First-principles data

the N_O substitutional defect near the SiO<sub>2</sub>/Al<sub>0.25</sub>Ga<sub>0.75</sub>N interface, polar-face model (2.2 Å into amorphous SiO<sub>2</sub> from interface 1 (metal-polar Al<sub>0.25</sub>Ga<sub>0.75</sub>N(0001)/SiO<sub>2</sub>), site bonded to 2 Si) was studied in r2SCAN meta-GGA (remark: one site in one model; the same calculation in HSE06 missed its lab check), where its Fermi level position above the Al<sub>0.25</sub>Ga<sub>0.75</sub>N VBM where the stable charge state changes between +1 and 0 equals 0.33 eV. Within HSE06 hybrid DFT, Al vacancy close to the Al<sub>0.25</sub>Ga<sub>0.75</sub>N(0001)/Al<sub>2</sub>O<sub>3</sub> interface (depth 0.8 Å in Al<sub>0.25</sub>Ga<sub>0.75</sub>N, interface 1 = Ga-polar (0001) Al<sub>0.25</sub>Ga<sub>0.75</sub>N meeting Al<sub>2</sub>O<sub>3</sub>, 3 N + 1 O nearest neighbours) (remark: one site in one model; a metastable level; includes a wider rearrangement of the stack; not converged with the cell's size; a broken-symmetry spin state; this method missed its lab check) is found to have a Fermi level position above the Al<sub>0.25</sub>Ga<sub>0.75</sub>N VBM where the stable charge state changes between +1 and 0 of 2.55 eV, an E<sub>CBM</sub>(Al<sub>0.25</sub>Ga<sub>0.75</sub>N) − ε(+1/0) of 1.17 eV, a Fermi level above the amorphous Al<sub>2</sub>O<sub>3</sub> VBM at which charge states +1 and 0 have equal formation energy of 2.77 eV and a depth of the (+1/0) defect level below the conduction band edge of amorphous Al<sub>2</sub>O<sub>3</sub> of 2.67 eV. Within HISS, an Al vacancy near the interface of Si<sub>3</sub>N<sub>4</sub> on polar Al<sub>0.25</sub>Ga<sub>0.75</sub>N surfaces (5.8 Å deep in Al<sub>0.25</sub>Ga<sub>0.75</sub>N, measured from interface 1 (metal-polar (0001) face of Al<sub>0.25</sub>Ga<sub>0.75</sub>N against Si<sub>3</sub>N<sub>4</sub>), 4 N neighbours) (remark: one site in one model; the defect moves or rebonds away from this site; the same calculation in HSE06 missed its lab check) is found to have a Fermi level position above the Al<sub>0.25</sub>Ga<sub>0.75</sub>N VBM where the stable charge state changes between +4 and +3 of 0.53 eV and a Fermi level position above the Al<sub>0.25</sub>Ga<sub>0.75</sub>N VBM where the stable charge state changes between +3 and 0 of 1.23 eV.